Computed values

| formula | space group | case | theory | remark | ¹¹⁵In isotropic hyperfine constant [MHz] | anisotropic ¹¹⁵In hyperfine interaction constant b (A∥ = a + 2b) [MHz] |
|---|---|---|---|---|---|---|
| bixbyite In2O3 | Ia-3, No. 206 | germanium–nitrogen complex (Ge_{In}–N_{O}), charge +1, spin 1/2, on the In site with 6 O at a mean 2.18 Å, about C1 symmetry, nucleus: In with 5 O at 2.14 to 2.22 Å and 1 N at 2.21 Å, 2.21 Å from the atom with the most spin | r2SCAN on HSE06 geometries | this charge is never the stable one; the isotropic part lacks core polarization | -163 | -1.36 |
| monoclinic InGaZnO4 | P2/m, No. 10 | oxygen self-interstitial (O_{i}), Ga and Zn ordered in rows, charge +1, spin 1/2, about Cs symmetry, nucleus: In with 6 O at 2.09 to 2.27 Å, 2.99 Å from the atom with the most spin, mean of 2 alike | r2SCAN on HSE06 geometries | the state is in doubt; the isotropic part lacks core polarization | -80.0 | 5.69 |
| cubic InP | F-43m, No. 216 | indium self-interstitial (In_{i}), charge +2, spin 1/2, about Td symmetry, nucleus: In with 4 P at 2.54 to 2.64 Å, 5.26 Å from the atom with the most spin, mean of 4 alike | hybrid DFT (HSE06) | the isotropic part lacks core polarization | 374 | 28.6 |